Ca6O2Se3 (space group C2/m), biaxially strained by +1% in the (001) plane by vdW-DF2 => atomic volume 24 Å³/atom
LiP3Si2 (space group Imm2) by rev-vdW-DF2 => atomic volume 19 Å³/atom
Al2SbAs (space group P-4m2) by DFT-PBEsol => atomic volume 26 Å³/atom
ordered Sn0.25Si0.25Ge0.5 (space group P3m1) by DFT-PBEsol => atomic volume 25 Å³/atom
CdHg3Se4 (space group P-43m) by PET-MAD-S 1.6 (machine-learned potential) => atomic volume 30 Å³/atom
CdClIMgO2Pb (space group Cm) by r²SCAN+rVV10 => atomic volume 21 Å³/atom
AgIn2Sr (space group R3m) by MS0 => atomic volume 28 Å³/atom
Hf2Se6Ti (space group R-3) by HSE06+D3(BJ) => atomic volume 22 Å³/atom